PET-OMAD-S (machine-learned potential) run on AuLa2Rh3Sb4 (space group C222, #21), point defect Ca_La, site fraction 1/6 finished: substitutional energy = 0.9 eV
PBEsol run on Al3Ni2V (space group P4/mmm, #123), neutral point defect N_i, 24-site supercell finished: average DOS within approximately ±0.4 eV of the Fermi level = 0.502 states/eV per atom
r²SCAN+D3(BJ) run on Mo2S3Te (space group C2/m, #12) finished: directionally averaged hole effective mass (harmonic mean) = 0.985 m0
WC run on Ag4Bi3Mg4Sb (space group I4mm, #107) finished: average DOS within approximately ±0.4 eV of the Fermi level = 0.219 states/eV per atom